ZnKSb(11-20) surface [P63/mmc], thickness t = 9.0 Å | PBEsol | surface energy per unit area 0.47 J/m²
tetragonal scheelite bismuth orthovanadate(101) surface, thickness t = 9.3 Å | LDA (remark: doubtful: it includes the strain energy of another functional's geometry) | surface energy per unit area 0.68 J/m²
PbCuY(10-10) surface [P63mc], thickness t = 7.9 Å | r2SCAN | surface energy per unit area 1.39 J/m²
Rb2Cs2OAt2(100) surface [I4/mmm], thickness t = 8.5 Å | PBEsol | surface energy per unit area 0.17 J/m²
InTlF3(110) surface [C2/m], thickness t = 12.5 Å | PBEsol | surface energy per unit area 0.20 J/m²
Al2Ga2AsSb3(010) surface [Cm], thickness t = 6.4 Å | rMS-RPBEl (remark: doubtful: it includes the strain energy of another functional's geometry) | surface energy per unit area 0.53 J/m²
Ti2Se(100) surface [C2/m], thickness t = 13.7 Å | LDA (remark: doubtful: it includes the strain energy of another functional's geometry) | surface energy per unit area 1.08 J/m²
ZnAu(001) surface [P213], thickness t = 10.0 Å | vdW-DF3-opt1 (remark: doubtful: it includes the strain energy of another functional's geometry) | surface energy per unit area 1.03 J/m²
Ti2V2C3 [C2/m], (010) surface, 4.5 Å film | PET-OMat-S (machine-learned potential) | surface energy per unit area 3.09 J/m²
AgCuAl2S4 [I-42m], (100) surface, 8.0 Å film | r2SCAN+D3(BJ)-ATM | surface energy per unit area 1.39 J/m²
SnIr2LaSb(100) surface [P4/nmm], thickness t = 8.8 Å | HSE06 (remark: doubtful: it includes the strain energy of another functional's geometry) | surface energy per unit area 1.11 J/m²
Ga2O3 [Pbcn], (100) surface, 7.4 Å film | r2SCAN+D3(BJ) | surface energy per unit area 1.56 J/m²
ordered Mg2.5Zn0.5Ga2(110) surface [P4/mmm], thickness t = 7.0 Å | r2SCAN (remark: doubtful: the cells may differ in a second way, such as a distortion that only some of them made, so their differences needn't come from the stated change) | surface energy per unit area 0.68 J/m²
Zn4Ca5Ge(110) surface [P4/mmm], thickness t = 7.6 Å | PBEsol | surface energy per unit area 0.76 J/m²
Mo3Ta4(100) surface [C2/m], thickness t = 5.1 Å | PBEsol | surface energy per unit area 3.16 J/m²
HfMgAs2(11-20) surface [R-3m], thickness t = 11.4 Å | LDA (remark: doubtful: it includes the strain energy of another functional's geometry) | surface energy per unit area 1.24 J/m²
barium titanium oxide(001) surface [C2/c], thickness t = 8.9 Å | r2SCAN | surface energy per unit area 0.72 J/m²
HfSc4Mg3(110) surface [P4/mmm], thickness t = 6.8 Å | r2SCAN | surface energy per unit area 1.23 J/m²
CoMoNb2(110) surface [P4/mmm], thickness t = 4.5 Å | SevenNet-l3i5 (machine-learned potential) | surface energy per unit area 1.76 J/m²
Cu3YMg3(0001) surface [P63/m], thickness t = 8.7 Å | r2SCAN | surface energy per unit area 1.05 J/m²
VAgK2Se4(100) surface [Fddd], thickness t = 5.9 Å | PET-OMat-S (machine-learned potential) | surface energy per unit area 0.63 J/m²
SnNi3(001) surface [Pmmn], thickness t = 13.5 Å | MACE-MPA-0 (machine-learned potential) | surface energy per unit area 1.38 J/m²
HfScN2(11-20) surface [R-3m], thickness t = 4.8 Å | HSE06 (remark: doubtful: it includes the strain energy of another functional's geometry) | surface energy per unit area 3.24 J/m²
CrMoV2(110) surface [Fm-3m], thickness t = 8.4 Å | LDA (remark: doubtful: it includes the strain energy of another functional's geometry) | surface energy per unit area 3.14 J/m²
Pd2Pt4Mg2B(101) surface [I4/mmm], thickness t = 18.6 Å | r2SCAN | surface energy per unit area 1.72 J/m²
ScHfCuGa [F-43m], (110) surface, 6.9 Å film | PBEsol | surface energy per unit area 1.59 J/m²
AlPdTi(10-10) surface [P63/mmc], thickness t = 15.4 Å | HSE06 (remark: doubtful: it includes the strain energy of another functional's geometry) | surface energy per unit area 2.11 J/m²
Ni5Co4(001) surface [I4/mmm], thickness t = 5.2 Å | HSE06 (remark: doubtful: it includes the strain energy of another functional's geometry) | surface energy per unit area 1.53 J/m²
Sn3Au3Sr(010) surface [Pmmn], thickness t = 11.2 Å | r2SCAN+SOC (remark: doubtful: it includes the strain energy of another functional's geometry) | surface energy per unit area 0.74 J/m²
RuMnNbTi(110) surface [F-43m], thickness t = 6.5 Å | r2SCAN+rVV10 (remark: doubtful) | surface energy per unit area 2.71 J/m²
CdAg2SiS3Se(010) surface [Cm], thickness t = 7.8 Å | MS0 (remark: doubtful: it includes the strain energy of another functional's geometry) | surface energy per unit area 0.34 J/m²
In2ScN3(10-10) surface [P-3m1], thickness t = 11.3 Å | MACE-MPA-0 (machine-learned potential) | surface energy per unit area 1.56 J/m²